Ti2TaRu [Ama2] by r²SCAN -> calculated band gap 0.0 eV